Calculated properties

Calculations on I6NiSn (space group No. 146) with LDA (remark: doubtful: it includes the strain energy of another functional's geometry) yield a formation energy of -0.57 eV/atom. Calculations on BaBi2HfO6 (space group No. 155) with PBE yield a mean electron effective mass of 0.57 m_e. With PBEsol, we obtain for AuGa3 (space group No. 223) a formation energy of -0.03 eV/atom. Calculations on Ag2CuSn (space group No. 31) (ε_biax = -1.2% in the (001) plane) with PBE yield a density of states within about 0.2 eV of the Fermi level of 0.269 states/eV per atom, an energy relative to the unstrained cell of 1.783 meV/atom and a mean in-plane stress, positive in tension of -1.147 GPa. With PBEsol+D3, we obtain for CdZnTe2 (space group P3m1) (-0.75% biaxial strain in the (0001) plane) a hole mass (harmonic mean over directions) of 0.226 m_e, an energy relative to the unstrained cell of 0.808 meV/atom and a mean in-plane stress, positive in tension of -0.613 GPa. With PET-OMAD-S+D3(BJ) (machine-learned potential), we obtain for ordered Sc0.6Ga0.4N (space group No. 12) (ε_biax = -0.75% in the (100) plane) an energy relative to the unstrained cell of 1.597 meV/atom and a mean in-plane stress, positive in tension of -3.353 GPa. Calculations on CdSSeZn (space group No. 156) (under +3.38% shear between [0001] and [11-20]) with PBE+D3(BJ) yield an energy relative to the unstrained cell of 1.350 meV/atom and a shear stress of 0.509 GPa. With PBEsol, we obtain for Co2HfPt2 (space group No. 139) a net magnetic moment of 0.63 μB/atom.